Computed values

r2SCAN+rVV10 on rescaled rev-vdW-DF2 geometries gives I in place of one Al atom 4.7 Å below the Al(111) surface (remark: the same calculation in rev-vdW-DF2 missed its lab check on pure metals) an E_sub (I from HI(g) − ½H2(g), Al to Al(s)) of 2.99 eV.
LC-ωPBE-D3(BJ)/SMD//B3LYP-D4 predicts that the reaction of liquid water with Si(GeH3)(SiH3)(OH)-H (a cluster model of SiGe) that breaks the Si-H bond (microsolvated by 3 additional waters, in pure water, direct adduct-free channel) (remark: this method missed its lab check; the change with temperature is unreliable) has a log10 of the per-bond transition state theory rate in s⁻¹ at 80 °C in pure H2O of -4.3 and a log10 of the per-bond transition state theory rate in s⁻¹ at 160 °C in pure H2O of -2.7.
r²SCAN predicts that an O atom (bonded to 2 In, 1 Ga and 1 Zn at 1.88 to 2.35 Å) in a-InGaZnO (In:Ga:Zn = 2:2:1) (sample 2, generated by quenching, no defect introduced) (remark: such values missed their lab check; a learned potential made the glass) has a ¹⁷O C_Q of 2.81 MHz and a ηQ of 0.53.
HSE06-D3(BJ)//r2SCAN+rVV10 predicts that the etch step PF3(g) → F (on 1 Si) + PF2 (on 1 Si) (PF3 breaking its P-F bond) on clean Si(100)-p(2×2) with asymmetric dimers (simulation cell of 1.18 nm²) (remark: not checked against measurements; a higher saddle may lie on the way; its electronic state is in doubt) has a reverse barrier height of 1.42 eV.
rev-vdW-DF2 predicts that the surface reaction CH2CH_ads → CH2_ads + CH_ads at the Al/Ni-terminated (110) surface of NiAl (remark: not checked against measurements) has a ΔE_rxn (species adsorbed separately) of 0.54 eV.
PBE0-D3(BJ)//ωB97X-D3(BJ) predicts that the gas-phase dissociation AlCl2(SMe) → AlCl(SMe) + Cl (remark: not checked against measurements) has a BDE at 0 K of 4.87 eV.
ωB97M-V//ωB97X-D3(BJ) predicts that gaseous WHF (name: fluorohydridotungsten) (remark: a ground state's spin is unsure) has an anion relaxation energy (E_relaxed − E_neutral geometry) of -0.09 eV.
ωB97X-D3(BJ) gives gaseous Hnacnac⁺ (doublet, cation of: N,N'-dimethyl-2,4-pentanediimine (enamine)) a ZPE of 5.558 eV.
r2SCAN+rVV10 predicts that the etch step (*O)3Si(CH3) + H2O(g) → (*O)3Si(OH) + CH4(g) (H2O replacing CH3) on amorphous SiO2 with a surface Si-CH3 density of 4.1 nm⁻² (initial coordination shell of the reacting Si: 3 O at 1.61, 1.64 and 1.66 Å plus 1 C at 1.84 Å, scissile bond 1.84 Å, supercell area 1.45 nm²) (remark: may include the release of crowding strain; one patch of a glass that a learned potential made; one site of one small amorphous model) has a highest occupied orbital energy ε_HOMO of the slab relative to E_vac (post-step, any volatile product removed) of -7.10 eV, a vacuum-referenced energy of the slab's lowest unoccupied state after reaction and desorption of any volatile product of -1.11 eV and a change in outward dipole moment per cell after the reaction step and removal of any gaseous product, relative to the surface before the step of 0.01 e Å.
r2SCAN+rVV10 predicts that an inhibitor layer of butyltrihydroxysilane (bound by Si(nBu)(OH)3 → SiC4H11O3* + ½ H2) on clean Cu(111) (1.48 nm² surface unit cell, packing density 0.7 molecules/nm²) has a mean O–Cu bond distance between adsorbate and surface of 2.09 Å, a mean Bader charge of the largest adsorbed fragment of a molecule of -0.65 e and a change in the cell's dipole moment from the uninhibited surface (positive if its positive end points outward) of 0.46 e Å.
HSE gives interstitial H (H_i) in hafnon (HfSiO4) (charge 0, spin 1/2, about C2 symmetry, nucleus: O with 1 Si at 1.63 Å and 2 Hf at 2.12 to 2.26 Å, 2.49 Å from the atom with the most spin, mean of 2 alike) (remark: this charge is never the stable one) an a_iso(¹⁷O) of -5.85 MHz, an anisotropic ¹⁷O hyperfine coupling constant b (A∥ = a + 2b) of -2.74 MHz, a Voronoi spin population of the atom of 0.014 electrons, an integrated s spin density inside the atomic PAW sphere of 0.001 electrons and a p-orbital spin population in the atom's PAW sphere of 0.011 electrons.
r2SCAN+rVV10 predicts that the reaction MoO2Cl2 → MoO2Cl* + Cl* (dissociative adsorption) on bare hexagonal La2O3(0001) (A = 1.20 nm² per surface cell) (remark: not checked against measurements) has a pre-reaction adsorption energy, negative when bound of -2.61 eV and a reaction energy ΔE, separated reactants → product of -3.19 eV.
r2SCAN+rVV10 gives ZrO2 (polar orthorhombic Pca2₁) doped with Sr on 3.12% of the cation sublattice and charge-balanced by vacancies on 1.56% of O sites ((001) film with εxx = εyy = -2% in the film plane, one Zr31SrO63 SQS supercell, homogeneous reversal, former spacer layers carrying the polarization afterwards and former polar layers acting as spacers) (remark: this method missed its lab check; real films switch at far lower fields) an intrinsic coercive field from the maximum slope of the switching path, forward of 9.3 MV/cm and an ideal coercive field from the steepest point of the switching energy profile, backward of 7.5 MV/cm.
optB88-vdW//rev-vdW-DF2 predicts that the reaction NH3* → NH2* + H* on Pt(111) (remark: the same calculation in rev-vdW-DF2 missed its lab check) has an Ea from the adsorbed reactant of 1.38 eV and an apparent activation energy relative to the gas-phase reactant of 0.21 eV.
HSE predicts that O replacing C (O_C) in 3C-SiC (space group F-43m) (3C polytype, charge +1, spin 1/2, about Td symmetry, nucleus: C with 4 Si at 1.88 to 1.89 Å, 3.5 Å from the atom with the most spin, mean of 12 alike) (remark: the cell is far too small for this state) has an isotropic ¹³C hyperfine coupling constant of 1.54 MHz, a dipolar part of the ¹³C hyperfine interaction, (A∥ − A_iso)/2 of -0.06 MHz, a Voronoi spin population of the atom of 0.002 electrons and a p-orbital spin population in the atom's PAW sphere of -0.001 electrons.
PBE0-D3(BJ)/SMD//B3LYP-D4 with no outer waters predicts that the aqueous conversion of [VOF3(H2O)2] (distorted octahedral, singlet) to [VOF3(H2O)] (square pyramidal, singlet) (H₂O(l) used to balance the equation) (remark: not checked against measurements) has a change in standard Gibbs free energy at 25 °C of -3.0 kJ/mol.
transition-state theory on ωB97M-V//r2SCAN+rVV10 (no better than guessing on published processes) predicts that the initial uptake of HfCl4 after the inhibitor (dimethylamino)trimethylsilane (100 Pa; a full layer wherever it stays) on a-Si3N4 (4.3 NH2/nm², 4.3 NH/nm²) vs. a-SiO2 (4.1 OH/nm²) (precursor pressure at the surface 10 Pa) (remark: r2SCAN+rVV10 missed its lab check on sticking probabilities; first steps on ideal surfaces, not a film's selectivity; one patch of a glass that a learned potential made; the slab has a lower form; this approach missed its lab check on selectivity; uptake on Si3N4 may be too high; uptake on SiO2 may be too high) has a base-10 logarithm of the uptake rate on Si3N4 normalized to that on SiO2 at 150 °C of 11.2 and a base-10 logarithm of the uptake rate on Si3N4 normalized to that on SiO2 at 250 °C of 10.0.
PBE0-D3(BJ) predicts that gaseous Y(OiPr)3 has a magnitude of the dipole moment of 0.16 D, an E_HOMO of -7.10 eV, a calculated HOMO–LUMO gap of 5.73 eV, a zero-point energy (ZPE) of 766.5 kJ/mol, a standard-state entropy at 298 K of 629 J/(mol K) and a strongest IR band position (harmonic) of 1205 cm⁻¹.
r2SCAN+rVV10 predicts that Ru_4 adsorbed on pristine CoSi2(111) with an outermost Si-Co-Si trilayer (energetically preferred 3D or upright adsorption geometry) (remark: its magnetic state differs between methods) has a shortest Ru-Ru internuclear distance in the cluster of 2.44 Å, a closest contact with a surface Si atom of 2.42 Å, an overall charge state of the cluster from Bader charge analysis of -0.45 e, a μ_spin(cluster), Hirshfeld of 6.0 μ_B and a metal–support adhesion energy of the whole cluster, with the free cluster held in its adsorbed shape (positive if bound) of 9.98 eV.
transition-state theory on optB88-vdW//r2SCAN+rVV10 gives tetrakis(ethylmethylamido)hafnium adsorbed on a full inhibitor layer of butylphosphonic acid (bound by BuPO3H2 → PC4H10O3* + ½ H2; 5.4 per nm²) on clean W(110) (A = 1.48 nm² per cell) (remark: not checked against measurements; with estimated vibrations) a log10 k_des (k_des in s⁻¹) for desorption of the intact molecule at 150 °C of 9.9 and a log10 k_des (k_des in s⁻¹) for desorption of the intact molecule at 250 °C of 12.0.
PBEsol (partly with r2SCAN force constants) + T-matrix and Boltzmann transport gives S replacing O (S_O) in beta-Ga2O3 (threefold-coordinated O site with two octahedral Ga neighbors, neutral charge state, defect concentration 1×10²⁰ cm⁻³) (remark: the same calculation in r2SCAN missed its lab check) an average mass-only phonon-defect scattering rate at 1.5 THz of 0.024 ns⁻¹, an average mass-only phonon-defect scattering rate at 2 THz of 0.090 ns⁻¹, an average mass-only phonon-defect scattering rate at 3 THz of 0.36 ns⁻¹, an average mass-only phonon-defect scattering rate at 4 THz of 4.3 ns⁻¹ and an average mass-only phonon-defect scattering rate at 6 THz of 14 ns⁻¹.
B2GP-PLYP-D3(BJ)//ωB97X-D3(BJ) predicts that the gas-phase dissociation chd → C6H7 (SMILES [CH]1C=CC=CC1) + H (parent molecule: 1,3-cyclohexadiene) (remark: not checked against measurements; spin-contaminated) has a BDE at 0 K of 3.17 eV.
rev-vdW-DF2 gives CH2NCC/NiSi(111) with mixed Ni/Si termination a net Bader charge of the adsorbate of -2.79 e, an adsorption-induced work function change at a coverage of one adsorbate per 1.16 nm² of -0.25 eV and a highest harmonic vibrational frequency of the adsorbate of 3045 cm⁻¹.
HSE06 on r2SCAN geometries gives an In atom (bonded to 6 O; 3.00 Å from the defect) at interstitial H (charge +1; as a hydroxyl; nearest metals In at 2.5 Å, Ga at 2.5 Å, Zn at 2.5 Å, In at 2.5 Å and In at 3.0 Å) in amorphous InGaZnO4 (a-InGaZnO4) (remark: such values missed their lab check, which had only other elements; a learned potential made the glass) a C_Q(¹¹⁵In) of -200 MHz.
transition-state theory on HSE06//r2SCAN+rVV10 with r2SCAN+rVV10's prefactor predicts that a single Au adatom on uncoated AlN(10-10) (remark: the same calculation in r2SCAN+rVV10 missed its lab check on barriers) has a hopping rate per path in the easiest direction at 25 °C of 32 s⁻¹, a hopping rate per path in the easiest direction at 100 °C of 5400 s⁻¹, a hopping rate per path in the easiest direction at 250 °C of 1.9e+06 s⁻¹ and a hopping rate per path in the easiest direction at 400 °C of 4.8e+07 s⁻¹.
HSE06-D3//r2SCAN+rVV10 predicts that Zr(NMe2)4 adsorbed on chlorinated monoclinic HfO2(-111), with 2.3 terminal Cl and 6.9 bridging Cl per nm² (adsorbed as the whole molecule, 0.76 per square nanometre) (remark: not checked against measurements) has an electronic adsorption energy ΔE_ads, exothermic negative of -0.95 eV.
HSE predicts that V_O defect in the interface region of a-Al2O3 on a-InGaZn4O7 (mixed In/Zn coordination (2 In, 2 Zn), 1.4 Å inside a-InGaZn4O7 from interface 2) (remark: one site in one model) has a total spin magnetisation in charge state +2 of 0.00 μ_B and a R_min(In-In) across the vacancy (charge +2) of 3.26 Å.
PBE0-D3(BJ)/SMD//B3LYP-D4 predicts that aqueous-phase Si–Br cleavage through H3PO4 attack on a Si(SiH3)3–Br cluster representing silicon after halogen etching (associative attack at 1 molar etchant, with 3 more water molecules included explicitly) (remark: this method missed its lab check) has a G(reactant complex) − G(separated reactants) at 25 °C of 29.8 kJ/mol, a G_rel of the 1st TS (forming Si–O bond, 25 °C, zero at separated reactants) of 31.5 kJ/mol, a free energy of the adduct intermediate relative to the isolated reactants at 25 °C of 23.5 kJ/mol and a free energy of the product complex with respect to the isolated reactants at 25 °C of -9.6 kJ/mol.
LC-ωPBE-D3(BJ)/SMD//B3LYP-D4 predicts that aqueous Si–Si hydrolysis of the silicon model cluster SiH2(OH)–Si(OH)3 (microsolvated by 3 additional waters, in pure water, associative channel) (remark: this method missed its lab check; the change with temperature is unreliable) has a log10 of the per-bond transition state theory rate in s⁻¹ at 80 °C in pure H2O of -7.4 and a log10 of the per-bond transition state theory rate in s⁻¹ at 160 °C in pure H2O of -5.4.
r²SCAN gives polar orthorhombic (Pca21) HfO2 with 12.5% Ce on the cation sites, the dopants clustered on neighbouring sites (Hf28Ce4O64 cell, zero applied stress, homogeneous P reversal with polar → spacer and spacer → polar layer transformation) (remark: not checked against measurements) an E_reversed − E_initial (dopants fixed in place) of 10.1 meV per formula unit and a switched charge density along c divided by two (Ps) of 46.0 μC cm⁻².
r2SCAN-D4/SMD//B3LYP-D4 predicts that the aqueous cleavage of the Si-N bond of Si(OH)3-N(SiH3)2 (a cluster model of silicon nitride) by H2PO4⁻ (3 further explicit waters, etchant at 1 mol/L, associative path) (remark: this method missed its lab check) has a G(reactant complex) − G(separated reactants) at 25 °C of -0.1 kJ/mol, a G_rel of the 1st TS (forming Si–O bond, 25 °C, zero at separated reactants) of 34.7 kJ/mol, a ΔG of the first intermediate (adduct) vs. separated reactants at 25 °C of 31.4 kJ/mol, a free energy of the hydrogen-transfer transition state TS2 with respect to the isolated reactants at 25 °C of 56.8 kJ/mol, a ΔG(IM2) relative to isolated reactants (adduct, T = 25 °C) of 22.2 kJ/mol and a free energy of the third transition state (Si-N bond breaking) with respect to the isolated reactants at 25 °C of 22.5 kJ/mol.
harmonic transition-state theory on rev-vdW-DF2 gives the reaction SiHF2* → SiF2* + H* on Si-terminated tetragonal MoSi2(112) (remark: this method missed its lab check on barriers; no saddle, as the path falls straight to the products) a base-10 logarithm of the forward reaction rate constant in s⁻¹ at 200 °C of 8.3, a base-10 logarithm of the forward reaction rate constant in s⁻¹ at 300 °C of 9.0, a base-10 logarithm of the forward reaction rate constant in s⁻¹ at 400 °C of 9.4 and a log₁₀(k_−1/s⁻¹), reverse step, per site with θ = 1 for each reacting adsorbate, T = 300 °C of 7.8.